Si(100)-(2×1):Br with one Br on each dimer atom, etch step (*Si)2SiBr2 + Br(g) → (*Si)SiBr3 + *Si• (Br• breaking the Si-Si back bond; once the site has reacted with 1 Br2), 1.18 nm² slab cell
functional: r²SCAN+rVV10
remark: includes the strain of a crowded layer; its electronic state is in doubt; one ligand starts as a bridge to another atom; other bonds change too; without the halogen atom's spin-orbit coupling
zero-point vibrational energy correction to the adsorption energy before reaction: 0.01 eV

non-crystalline InGaZnO4 with 6.9 surface OH per nm², reaction O-BCl2* + H2O → O-BCl(OH)* + HCl (co-reactant's ligand exchange; following O-H* + BCl3 → O-BCl2* + HCl; the grafted B is bonded to one O and one OH of the surface), in-plane supercell area 1.16 nm²
functional: r²SCAN+rVV10
remark: one patch of a glass that a learned potential made
ΔE_ZPE of adsorption, prior to reaction: 0.12 eV
ΔE_ZPE of the overall reaction, from separated reactants to separated products: -0.02 eV

F-covered monoclinic ZrO2(-111), 18.0 F atoms/nm², ligand transfer F* + HCl → Cl* + HF, which hands Cl to a top Zr atom (originally bonded to 5 F and 3 O), 1.33 nm² slab cell
functional: r²SCAN+rVV10
remark: the starting site has a lower form; the surface is metastable, as it has a lower form
zero-point vibrational energy correction to the adsorption energy before reaction: 0.06 eV

hydroxylated rutile SnO2(110) (4.7 terminal OH nm⁻², 4.7 bridging OH nm⁻²), reaction O-H* + GaEt3 → O-GaEt2* + C2H6 (first ligand exchange), in-plane supercell area 1.29 nm²
functional: r²SCAN+rVV10
remark: sensitive to the slab's thickness
ΔE_ZPE of adsorption, prior to reaction: 0.01 eV